At the DFT (r2SCAN) level, diffusion of the interstitial Cl along the Σ7 (21-30) twin boundary in WC-type TaN (remark: not checked against measurements; the defect's lowest form includes an antisite, and might come apart; some host atoms leave their sites in the lowest form) shows a defect segregation energy with respect to bulk TaN (negative = bound) of -8.67 eV.